Simulation summary

At the DFT-PBE level, orthorhombic Sn₂SiGeO₈ [Immm, no. 71] (biaxial ε∥ = +2%, (001) plane) shows a distance from germanium to the furthest atom in its first coordination sphere of 2.016 Å and an out-of-plane strain ε⊥ for the (001) orientation of -0.443 %.
At the DFT-PBE level, orthorhombic ordered Cu₃Sn₀.₅Ge₀.₅ [Pmm2, no. 25] (uniaxially strained by +1.6% along [010]) shows a distance from germanium to the furthest atom in its first coordination sphere of 2.817 Å and a mean transverse normal strain of -0.598 %.
According to rev-vdW-DF2, monoclinic Ge₄SSe₂Te [Pm, no. 6] (biaxial ε∥ = +1%, (001) plane) has a distance from germanium to the furthest atom in its first coordination sphere of 2.626 Å and an out-of-plane strain ε⊥ for the (001) orientation of -0.491 %.
According to DFT-PBEsol, Si2GeC [Cm] (at 4 GPa) has a distance from germanium to the furthest atom in its first coordination sphere of 2.374 Å and a relative change in volume ΔV/V0 of -3.255 %.
At the DFT-PBEsol level, PdNiGe2 [Pmn21] (+1% uniaxial strain along [100]) shows a distance from germanium to the furthest atom in its first coordination sphere of 2.887 Å and a mean transverse normal strain of -0.450 %.
At the DFT-PBEsol level, orthorhombic ordered Ge₀.₂₅Si₀.₇₅ [Pmn2₁, no. 31] (biaxial ε∥ = -1.5%, (010) plane) shows a distance from germanium to the furthest atom in its first coordination sphere of 2.392 Å and an out-of-plane strain ε⊥ for the (010) orientation of 0.818 %.
According to DFT-r2SCAN, Pt2GeSi [Pmma] (-1% biaxial strain in the (001) plane) has a distance from germanium to the furthest atom in its first coordination sphere of 2.573 Å and an out-of-plane strain ε⊥ for the (001) orientation of 0.736 %.
According to DFT-PBE, monoclinic ordered Ge₀.₁₈₇₅Si₀.₈₁₂₅ [Cm, no. 8] (biaxial ε∥ = -0.8%, (001) plane) has a distance from germanium to the furthest atom in its first coordination sphere of 2.465 Å and an out-of-plane strain ε⊥ for the (001) orientation of 0.485 %.
According to DFT-PBEsol, orthorhombic ordered Ge₁.₅Si₁.₅C [Pmm2, no. 25] (biaxial ε∥ = +3.6%, (001) plane) has a distance from germanium to the furthest atom in its first coordination sphere of 2.389 Å and an out-of-plane strain ε⊥ for the (001) orientation of -3.376 %.
At the DFT-PBEsol level, monoclinic Ni₃IrGe₂Si₂ [Pm, no. 6] (biaxial ε∥ = +1.5%, (100) plane) shows a distance from germanium to the furthest atom in its first coordination sphere of 2.803 Å and an out-of-plane strain ε⊥ for the (100) orientation of -1.413 %.
At the DFT-PBE level, SnGe3HfSiN8 [Pm] (+1.5% uniaxial strain along [100]) shows a distance from germanium to the furthest atom in its first coordination sphere of 1.938 Å and a mean transverse normal strain of -0.454 %.
At the DFT-PBEsol level, orthorhombic CuCoGe₂ [Pmn2₁, no. 31] (biaxial ε∥ = -0.5%, (100) plane) shows a distance from germanium to the furthest atom in its first coordination sphere of 2.840 Å and an out-of-plane strain ε⊥ for the (100) orientation of 0.675 %.
According to DFT-PBEsol, orthorhombic ordered Ge₀.₂₅Si₀.₇₅O₂ [Immm, no. 71] has a distance from germanium to the furthest atom in its first coordination sphere of 1.883 Å.
According to DFT-r2SCAN, orthorhombic RuGe₂ [Cmce, no. 64] has a distance from germanium to the furthest atom in its first coordination sphere of 3.064 Å.
According to DFT-PBE, monoclinic Mg₁₀GeBi [C2, no. 5] (4.5 GPa) has a distance from germanium to the furthest atom in its first coordination sphere of 3.127 Å and a relative change in volume ΔV/V0 of -8.984 %.
According to r²SCAN+rVV10, Sn2Ge2SSe3 [Pm] (-1.5% biaxial strain in the (001) plane) has a distance from germanium to the furthest atom in its first coordination sphere of 2.571 Å and an out-of-plane strain ε⊥ for the (001) orientation of 0.799 %.
According to DFT-PBEsol, orthorhombic ordered Sn₀.₁₂₅Si₀.₃₇₅Ge₀.₅ [Amm2, no. 38] (uniaxially strained by +1.2% along [010]) has a distance from germanium to the furthest atom in its first coordination sphere of 2.588 Å and a mean transverse normal strain of -0.264 %.
At the DFT-PBEsol level, Ge2BiSb3Te8 [Cm] (-1.6% uniaxial strain along [100]) shows a distance from germanium to the furthest atom in its first coordination sphere of 3.403 Å and a mean transverse normal strain of 0.414 %.
At the DFT-PBE level, Si4GeSn3 [Cm] (+2.4% biaxial strain in the (001) plane) shows a distance from germanium to the furthest atom in its first coordination sphere of 2.670 Å and an out-of-plane strain ε⊥ for the (001) orientation of -2.014 %.
At the DFT-PBEsol level, monoclinic Cu₃AuGe₄ [P2/m, no. 10] (uniaxially strained by -3% along [100]) shows a distance from germanium to the furthest atom in its first coordination sphere of 2.652 Å and a mean transverse normal strain of 0.860 %.
According to DFT-PBE, monoclinic SnGeSi₄N₈ [Pm, no. 6] (biaxial ε∥ = -0.5%, (001) plane) has a distance from germanium to the furthest atom in its first coordination sphere of 1.897 Å and an out-of-plane strain ε⊥ for the (001) orientation of 0.381 %.
According to DFT-r2SCAN, Ge2BiSbS5 [Cm] (-1.5% uniaxial strain along [001]) has a distance from germanium to the furthest atom in its first coordination sphere of 3.450 Å and a mean transverse normal strain of 0.380 %.
According to DFT-PBE, orthorhombic ordered Mo₅Ge₁.₅Si₁.₅ [Fmm2, no. 42] has a distance from germanium to the furthest atom in its first coordination sphere of 2.849 Å.
At the DFT-PBEsol level, monoclinic SiGe₂N₄ [P2₁/m, no. 11] (biaxial ε∥ = +3%, (010) plane) shows a distance from germanium to the furthest atom in its first coordination sphere of 1.897 Å and an out-of-plane strain ε⊥ for the (010) orientation of -1.133 %.
According to DFT-PBE, orthorhombic NiHfGe₂Si₂ [F222, no. 22] (3 GPa) has a distance from germanium to the furthest atom in its first coordination sphere of 2.834 Å and a relative change in volume ΔV/V0 of -2.462 %.
According to DFT-r2SCAN, Ni8Ge3Si [Pmm2] (-1.5% uniaxial strain along [010]) has a distance from germanium to the furthest atom in its first coordination sphere of 2.627 Å and a mean transverse normal strain of 0.331 %.
According to DFT-PBEsol, orthorhombic ordered Ge₁.₅Si₁.₅N₄ [Imm2, no. 44] (biaxial ε∥ = -1.5%, (001) plane) has a distance from germanium to the furthest atom in its first coordination sphere of 2.015 Å and an out-of-plane strain ε⊥ for the (001) orientation of 1.210 %.
According to DFT-PBEsol, monoclinic ordered Si₀.₅Ge₂.₅N₄ [Pm, no. 6] (uniaxially strained by +0.75% along [001]) has a distance from germanium to the furthest atom in its first coordination sphere of 1.877 Å and a mean transverse normal strain of -0.225 %.
According to DFT-PBEsol, HfSn2GeO8 [Pmmm] has a distance from germanium to the furthest atom in its first coordination sphere of 1.982 Å.
According to DFT-PBEsol, orthorhombic MgGeSb₂ [Pna2₁, no. 33] (biaxial ε∥ = +0.5%, (001) plane) has a distance from germanium to the furthest atom in its first coordination sphere of 2.661 Å and an out-of-plane strain ε⊥ for the (001) orientation of -0.352 %.
According to DFT-PBE, orthorhombic ordered Si₀.₅Ge₀.₅ [Pmma, no. 51] (biaxial ε∥ = -1.2%, (100) plane) has a distance from germanium to the furthest atom in its first coordination sphere of 2.461 Å and an out-of-plane strain ε⊥ for the (100) orientation of 0.568 %.
According to DFT-PBEsol, monoclinic Ni₄ZrCaGe₄ [C2/m, no. 12] (biaxial ε∥ = -1%, (100) plane) has a distance from germanium to the furthest atom in its first coordination sphere of 2.464 Å and an out-of-plane strain ε⊥ for the (100) orientation of 1.154 %.